Simulation summary

Al4 Co1 Cu4 Ir1 Pt2 Zr4 (space group I-42m, No. 121) | optB86b-vdW (remark: doubtful: it includes the strain energy of another functional's geometry) | ΔE_mix vs. P-4m2 Zr2IrPtCu2Al2 and P-4m2 Zr2CoPtCu2Al2: -3.242 meV atom⁻¹